DFT results

According to vdW-DF-cx, a sheet of 1T-PtSe2 in P-3m1 (2 layers) has an electron affinity of 4.73 eV.
At the SCAN level, Bi substituting for Se (site 3 of 4) in Hf3ZrSe8 in P2/m (1 in 16) (remark: doubtful) shows a net spin moment of the cell of 0.332 μB and a largest spin moment on one atom of 0.035 μB.
At the GGA-PBEsol level, the (100) surface plane of magnesium copper tin antimonide Mg2Cu2SnSb in Pmn21 (film thickness 6.5 Å) shows a density of states within about 0.2 eV of the Fermi level of 0.529 states/eV per atom.
According to PBEsol+D3(BJ), the (100) surface plane of indium aluminum antimonide In2AlSb3 in I-4m2 (film thickness 6.9 Å) has an ionization potential of 4.50 eV.